When the DyCd (110) surface (Pm-3m) (slab thickness = 10.5 Å) is calculated with DFT (PBEsol), the mean distance to the closest neighbouring atom is 3.163 Å, the z_max − z_min of the slab's atomic positions is 7.938 Å and the shortest interatomic distance is 3.151 Å.
When the IrPt (100) surface (P4/nmm) (slab thickness = 6.8 Å) is calculated with r2SCAN meta-GGA, the mean distance to the closest neighbouring atom is 2.606 Å, the z_max − z_min of the slab's atomic positions is 5.255 Å and the shortest interatomic distance is 2.576 Å.
We ran HSE06 hybrid DFT on the (010) surface of MgY2HfO6 (P21/c) (8.5 Å film) and found that its mean distance to the closest neighbouring atom is 2.058 Å, its z_max − z_min of the slab's atomic positions is 7.354 Å and its shortest interatomic distance is 1.936 Å.
When the CaScAu4 (101) surface (P4/mmm) (slab thickness = 13.3 Å) is calculated with r2SCAN meta-GGA, the mean distance to the closest neighbouring atom is 2.874 Å, the z_max − z_min of the slab's atomic positions is 12.11 Å and the shortest interatomic distance is 2.736 Å.
When the RhCoZnAl (110) surface (F-43m) (slab thickness = 6.2 Å) is calculated with r2SCAN meta-GGA, the mean distance to the closest neighbouring atom is 2.491 Å, the z_max − z_min of the slab's atomic positions is 4.426 Å and the shortest interatomic distance is 2.464 Å.
When the YSbS3 (010) surface (P21/m) (slab thickness = 12.2 Å) is calculated with HSE06 hybrid DFT, the mean distance to the closest neighbouring atom is 2.549 Å, the z_max − z_min of the slab's atomic positions is 11.12 Å and the shortest interatomic distance is 2.396 Å.
When the Cu2CdSiS3Se (010) surface (Cm) (slab thickness = 15.5 Å) is calculated with HSE06 hybrid DFT, the mean distance to the closest neighbouring atom is 2.238 Å, the z_max − z_min of the slab's atomic positions is 15.56 Å and the shortest interatomic distance is 2.062 Å.
When a sheet of VSnS2Se2 (Pm) (1 layer) is calculated with r2SCAN+D3(BJ), the mean distance to the closest neighbouring atom is 2.468 Å, the separation of the outermost nuclei along the surface normal is 3.039 Å, the length of lattice vector a is 3.516 Å and the lattice constant b is 6.380 Å.
We ran DFT (PBEsol) on the LaMn3Ge2 (10-10) surface (P63/mmc) (slab thickness = 10.5 Å) (remark: doubtful) and found that its mean distance to the closest neighbouring atom is 2.517 Å, its z_max − z_min of the slab's atomic positions is 9.705 Å and its shortest interatomic distance is 2.349 Å.
When the TaMo2Si6 (001) surface (C2/m) (slab thickness = 9.0 Å) is calculated with r2SCAN meta-GGA, the mean distance to the closest neighbouring atom is 2.511 Å, the z_max − z_min of the slab's atomic positions is 8.035 Å and the shortest interatomic distance is 2.427 Å.
We ran r2SCAN meta-GGA on the LaY5Al4 (101) surface (P4/mmm) (slab thickness = 10.5 Å) and found that its mean distance to the closest neighbouring atom is 3.124 Å, its z_max − z_min of the slab's atomic positions is 9.368 Å and its shortest interatomic distance is 3.006 Å.
We ran DFT (PBEsol) on the MoCo3Al2 (110) surface (P4/mmm) (slab thickness = 5.8 Å) and found that its mean distance to the closest neighbouring atom is 2.427 Å, its z_max − z_min of the slab's atomic positions is 4.176 Å and its shortest interatomic distance is 2.380 Å.
When the BaMgAgGa (11-20) surface (R3m) (slab thickness = 9.4 Å) is calculated with DFT (PBEsol), the mean distance to the closest neighbouring atom is 2.866 Å, the z_max − z_min of the slab's atomic positions is 7.342 Å and the shortest interatomic distance is 2.679 Å.
We ran HSE06 hybrid DFT on the TlCdInBr6 (11-20) surface (P312) (slab thickness = 10.5 Å) and found that its mean distance to the closest neighbouring atom is 2.688 Å, its z_max − z_min of the slab's atomic positions is 10.83 Å and its shortest interatomic distance is 2.537 Å.
We ran r2SCAN meta-GGA on the Bi3TeSe3 (010) surface (P21/m) (slab thickness = 8.1 Å) and found that its mean distance to the closest neighbouring atom is 2.741 Å, its z_max − z_min of the slab's atomic positions is 6.948 Å and its shortest interatomic distance is 2.663 Å.
When a slab model of the (110) surface of Au2AgZn (approximately 10 Å thick, with Cu on the outermost Ag sites) is calculated with DFT (PBEsol), the mean distance to the closest neighbouring atom is 2.653 Å, the separation of the outermost nuclei along the surface normal is 8.769 Å and the nearest-neighbour separation between a substitutional atom and the host film is 2.634 Å.